Formula & Symmetry & Functional & Result \\
\hline
EuIn$_2$P$_2$ & P6$_3$/mmc & r²SCAN+rVV10 & worst-axis ρ$_{0λ}$ 842 ×10⁻¹⁶ Ω m²; transport spin polarization 100 % \\
Y$_3$Ag$_4$ & I4/mmm & DFT-r2SCAN & calculated VBM–CBM gap 0.00 eV \\